Computed values

Ce3Sn (space group Pm-3m) | DFT-r2SCAN | shear modulus: 31 GPa | Young's modulus: 73 GPa